We ran r2SCAN+rVV10 on the reaction HfCp2Me2 → Hf(C5H5)2Me* + Me* (HfCp2Me2 = bis(cyclopentadienyl)dimethylhafnium) at a full inhibitor layer of trimethoxy(propyl)silane (bound by Si(nPr)(OMe)3 → SiC5H13O2* + CH2O* + ½ H2; 2.0 per nm²) on clean (110) facet of W (surface cell area 1.48 nm²) (remark: an unconfirmed saddle; the inhibitors move aside, over an unknown barrier) and found that its net Bader charge of the reacting W atom at the TS is -0.02 e, its net Bader charge of the reacting Hf atom at the TS is 2.01 e and its net Bader charge of the reacting C atom at the TS is -0.41 e.